Simulation summary

Formula	System	Functional	Remark	ΔH_298K for the reaction [eV]
the reaction Co(tmeda)Cl2(g) + 4/21 O3(g) → Co(s) + 6/7 tmeda(g) + 2/7 HCN(g) + 4/7 CO(g) + 2 HCl(g)	tmeda: tetramethylethylenediamine	ωB97M(2) with measured sublimation enthalpies	the same calculation in ωB97M-V missed its lab check	1.01
conversion of one WF6(g) with 3 HCHO(g) to W(s), releasing 3 CO(g) and 6 HF(g)	-	ωB97M-V with measured sublimation enthalpies	this method missed its lab check	1.86
the reaction Ru(CH2CHCHCH2)(PhEt)(g) + 32/3 O3(g) → Ru(s) + 12 CO2(g) + 8 H2O(g)	PhEt: ethylbenzene	CCSD(T) with measured sublimation enthalpies	-	-87.36
the reaction Mo(PhEt)2(g) → Mo(s) + PhEt(g) + cyclo[C(CHCH2)CHCHCHCHCH](g) + H2(g)	PhEt: ethylbenzene	CCSD(T) with measured sublimation enthalpies	-	-0.18